Computed values

EAM (force field) gives Mo2Ni3Pt3 (space group R-3m) (1 + 1 superlattice) a shear modulus (VRH average) of 43.04 GPa, an E_Hill of 119.5 GPa, a Poisson's ratio (Voigt–Reuss–Hill average) of 0.388, a polycrystalline longitudinal sound velocity of 4.021 km/s, a polycrystalline transverse sound velocity of 1.720 km/s and a Debye characteristic temperature from elastic data of 242.5 K.

rMS-RPBEl predicts that Sc2MnFeCoAl (space group P21/m) (1 + 1 superlattice) (remark: doubtful: it includes the strain energy of another functional's geometry) has an E_f of -0.3 eV/atom.

HSE06 predicts that orthorhombic VInO4 has a calculated band gap Eg of 4.7 eV.

rev-vdW-DF2 gives monoclinic ordered PbSnTe0.5S0.5Se (space group Cm, #8) (1 + 1 superlattice) an electron effective mass m* of 0.20 m₀.

optB88-vdW gives Li3AgH4Se4 (space group P2) (remark: doubtful: it includes the strain energy of another functional's geometry) an E_f of -0.5 eV/atom.

r2SCAN predicts that tetragonal WTa2 (space group P4/mmm, #123) has a density of states within about 0.4 eV of the Fermi energy of 0.900 states/eV per atom.

r2SCAN+rVV10 gives monoclinic ordered Sn0.5Ge0.5S (space group P2_1/c, #14) (2 + 2 superlattice) an electron effective mass m* of 0.34 m₀.

OFR2 predicts that Nb3Ru (space group Cmcm) (remark: doubtful: it includes the strain energy of another functional's geometry) has an E_f of -0.2 eV/atom.